[r2SCAN meta-GGA] LiTiSe2 (R-3m): formation enthalpy = -1.42 eV per atom
[vdW-DF-cx] GeSiO4 (Fdd2): calculated band gap = 4.06 eV
[DFT-LDA] Hf3ZrS8 (R-3m) (remark: doubtful: it includes the strain energy of another functional's geometry): formation enthalpy = -1.68 eV per atom
[DFT-LDA] Fe2Ni9As (P4/mmm): magnetic moment per atom = 0.83 Bohr magnetons per atom
[DFT (PBEsol)] LiO2 (lithium superoxide) (Pa-3), under 2.5 GPa pressure: DOS within ~0.4 eV of EF = 1.160 states/eV per atom
[r2SCAN meta-GGA] Hf4Fe3Rh (P4/mmm): magnetic moment per atom = 0.14 Bohr magnetons per atom
[DFT (PBEsol)] Y2FeAl4Ge2 (I4/mmm): DOS within ~0.2 eV of EF = 0.411 states/eV per atom
[r2SCAN meta-GGA] CoNiRu6 (Cmmm): magnetic moment per atom = 1.05 Bohr magnetons per atom
[DFT-LDA] TaW3Ir2 (Cmmm), using the TaW3Cu2 cell parameters: DOS within ~0.2 eV of EF = 0.599 states/eV per atom
[DFT-LDA] Ta2Fe3Ni (R-3m), spins parallel: DOS within ~0.2 eV of EF = 0.985 states/eV per atom, spin polarization near EF = 20.33 %, max. atomic spin moment ms = 1.085 μ_B
[WC] Zr3CrSi4C8 (P1) (remark: doubtful: it includes the strain energy of another functional's geometry): formation enthalpy = 0.02 eV per atom
[r2SCAN meta-GGA] Ca2LaNbO6 (P21/c), +1% uniaxial strain along [001] (remark: doubtful): orientationally averaged effective hole mass (harmonic average) = 3.331 m0